Calculated properties

TiF₄ on fluorinated m-HfO₂(1̄11), surface F density 18.3 × 10¹⁴ cm⁻², coverage 0.76 per nm², intact
functional: r2SCAN+rVV10
remark: the surface is metastable, as it has a lower form; a bond of the surface opens
length of the shortest adsorbate-to-surface F-Hf bond: 2.17 angstrom
length of the shortest adsorbate-to-surface Ti-F bond: 2.09 angstrom
largest Ti-F bond length change upon adsorption: 0.179 angstrom